Compound & Case & Functional & Remark & Shift of the onset of the O K-edge absorption (relative to the same atom without the defect) [eV] & Shift of the centroid of the O K-edge absorption (relative to the same atom without the defect) [eV] \\
\hline
amorphous InGaZnO$_{4}$ generated with a cooling rate of 3 K/ps & O atom (neighbours Ga at 1.81 Å (which has 4 O), In at 2.13 Å (6 O), In at 2.20 Å (5 O), In at 2.63 Å (5 O); 2.5 Å from the defect) at an O vacancy (charge 0; the missing O was bonded to 2 In and 1 Ga; nearest metals Ga at 1.5 Å, In at 1.8 Å, In at 2.4 Å, Zn at 3.2 Å and Zn at 3.2 Å) & LAK with a full core hole on r2SCAN geometries & such values missed their lab check; a learned potential made the glass & -0.19 & -0.12 \\